First-principles data

KAcCl₄ (space group Fd3̄m) by DFT-PBEsol => calculated E_gap 3.96 eV
HgInTeI (space group P3m1) by r2SCAN+D3(BJ) => calculated E_gap 1.14 eV
Y₃Bi₂S(101̄0) slab (space group P3̄m1), d_slab = 14.6 Å by HSEsol => calculated E_gap 0.00 eV
Mg₂NiCoSb₂ (space group Ibam) by DFT-HSE06 => calculated E_gap 0.00 eV
Heusler ScPd₂Sn(110) slab, d_slab = 9.2 Å by optB88-vdW => calculated E_gap 0.00 eV; vs measured: bulk ScPd2Sn (BiF3 type, Fm-3m): band gap 0 eV (a metal, no gap)
BaAu3TlIn2 (space group Pm) by DFT-r2SCAN => calculated E_gap 0.00 eV
TiGa₂(001) slab (space group I4₁/amd), d_slab = 6.0 Å by HSEsol => calculated E_gap 0.00 eV
ZrSHCl (space group R3m) by rev-vdW-DF2 => calculated E_gap 2.09 eV
Tl₂HSBr, (100) surface slab, thickness ≈ 12 Å, indices referred to the ordered cell by HSEsol => calculated E_gap 2.49 eV
BaLaNO(010) slab (space group Pca2₁), d_slab = 8.6 Å by HISS => calculated E_gap 1.49 eV
TiVO4 (space group Imm2), (010) surface, 5.6 Å film by DFT-HSE06 => calculated E_gap 1.83 eV
Mg₂CdZnSe₄(010) slab (space group Cm), d_slab = 4.2 Å by DFT-r2SCAN => calculated E_gap 3.19 eV
Lu₃TeSe₂H₃ (space group R32) by DSH => calculated E_gap 2.32 eV
AgZnAlTe₃ (space group P1) by DD-RSH-CAM => calculated E_gap 1.73 eV
ZnSn₂Bi (space group R3m) by DFT-r2SCAN => calculated E_gap 0.00 eV
SrTl₂O₂ (space group R3̄m) by HISS => calculated E_gap 2.80 eV
LaCrF₆(001) slab (space group Fm3̄m), d_slab = 4.2 Å by PBEsol+U => calculated E_gap 1.98 eV
SrScCuSeTe₂(110) slab (space group Cmcm), d_slab = 7.9 Å by DFT-HSE06 => calculated E_gap 1.87 eV
Ag₂HgSnS₃Te(010) slab (space group Cm), d_slab = 4.1 Å by DFT-HSE06 => calculated E_gap 1.77 eV
MnCoPt₄Ni₈ (space group P1̄) by DFT-HSE06 => calculated E_gap 0.00 eV
VMoGe₄ (space group Cmme) by DFT-PBEsol => calculated E_gap 0.00 eV
InBiS (space group C2/m), 2D slab, 5-layer slab by r2SCAN+D3(BJ) => calculated E_gap 0.89 eV
PtSe₂Br₂ (space group C2/m) by GW (G0W0@r2SCAN) => calculated E_gap 1.64 eV
Au₂AgZn₄(101̄1) slab (space group R3̄m), d_slab = 7.4 Å by DFT-r2SCAN => calculated E_gap 0.00 eV